First-principles data

Formula  Space group  Theory  Result
C<sub>26</sub>H<sub>10</sub>F<sub>2</sub>N<sub>4</sub>S<sub>2</sub>  P-1  r2SCAN+rVV10  incompressibility 14 GPa
B<sub>2</sub>Ba<sub>2</sub>ClO<sub>6</sub>Y  P2<sub>1</sub>/m  HSE06  calculated energy gap 5.81 eV
Sc4PtAgAu2  R-3m  r²SCAN  5d-projected electron count per Au site in the occupied bands 9.6; Au 5d-band center vs. E<sub>F</sub> (occupied states) -5.28 eV
Mn<sub>2</sub>ScSn<sub>2</sub>  I4/mmm  r²SCAN  spontaneous magnetization 0.84 T; P(E<sub>F</sub>) -45 %
Ba2Sn5Ge  I4mm  r²SCAN  elastic tensor component C<sub>11</sub> 62.3 GPa; elastic tensor component C<sub>12</sub> 29.9 GPa; elastic tensor component C<sub>13</sub> 18.4 GPa; elastic tensor component C<sub>33</sub> 50.5 GPa; elastic tensor component C<sub>44</sub> 15.0 GPa; elastic tensor component C<sub>66</sub> 8.2 GPa
La3GaO  C2/m  r2SCAN+rVV10  DOS at E<sub>F</sub> 0.42 per eV per atom
Cl<sub>5</sub>CuPt  C2/c  r2SCAN+U+rVV10  first-neighbor distance r(Cu–Cl) 2.23 Å; first-neighbor distance r(Pt–Cl) 2.34 Å
Cu<sub>3</sub>GaSr<sub>2</sub>  Fmmm  r²SCAN  reflectivity for light of wavelength 450 nm 55 %; reflectivity for light of wavelength 550 nm 63 %; reflectivity for light of wavelength 633 nm 65 %; reflectivity for light of wavelength 650 nm 66 %